Calculations on the Mg-F pair (Mg_Ga–F_O) in β-gallium(III) oxide (charge +1, spin 1/2, on the O site with 3 Ga at a mean 1.91 Å and the Ga site with 6 O at a mean 2.00 Å, about C1 symmetry, nucleus: Ga with 4 O at 1.80 to 1.92 Å, 1.92 Å from the atom with the most spin) with PBEsol on HSE06 geometries yield an e²qQ/h for ⁶⁹Ga of 25.2 MHz and a site spin magnetisation (Voronoi-cell integration) of -0.003 electrons.